Simulation summary

MnAl2I2Br6 (space group C2/m)
functional: r²SCAN+U+rVV10 shifted to the HSE06 gap
E_onset (direct absorption, α = 1/μm): 4.46 eV
calculated blueshift of the absorption onset from the bandgap: 0.09 eV
E_onset (direct absorption, α = 10/μm): 5.21 eV
coefficient of direct absorption for 589 nm light: 0.00 per μm
theoretical maximum power conversion efficiency of a 0.5 μm thick solar cell from direct absorption: 0.0 %

monoclinic C₅H₉Cl₅MoNO₂ (space group No. 4)
functional: r²SCAN+rVV10 shifted to the HSE06 gap
E_onset (direct absorption, α = 1/μm): 4.44 eV
calculated blueshift of the absorption onset from the bandgap: 1.44 eV
E_onset (direct absorption, α = 10/μm): 4.79 eV
coefficient of direct absorption for 589 nm light: 0.00 per μm
theoretical maximum power conversion efficiency of a 0.5 μm thick solar cell from direct absorption: 0.2 %

monoclinic nickel ultraphosphate (NiP₄O₁₁) (space group No. 14)
functional: r²SCAN+U shifted to the HSE06 gap
E_onset (direct absorption, α = 1/μm): 6.90 eV
calculated blueshift of the absorption onset from the bandgap: 0.87 eV
E_onset (direct absorption, α = 10/μm): 8.10 eV
coefficient of direct absorption for 589 nm light: 0.00 per μm
theoretical maximum power conversion efficiency of a 0.5 μm thick solar cell from direct absorption: 0.0 %

monoclinic Na₂Fe(AsO₄)(CO₃) (space group No. 11)
functional: r²SCAN+U shifted to the HSE06 gap
E_onset (direct absorption, α = 1/μm): 3.99 eV
calculated blueshift of the absorption onset from the bandgap: 0.48 eV
E_onset (direct absorption, α = 10/μm): 4.68 eV
coefficient of direct absorption for 589 nm light: 0.00 per μm
theoretical maximum power conversion efficiency of a 0.5 μm thick solar cell from direct absorption: 0.2 %